Formula	Symmetry	Functional	Electronic permittivity by r2SCAN
KInTe2	I4/mcm	r2SCAN	6.87
SrCu2SiTe4	I-42m	r2SCAN	9.31
La₄BaSi₃O₁₃	P6̄	r2SCAN	3.53
InCd₂SbTe₂	Pmn2₁	r2SCAN	9.48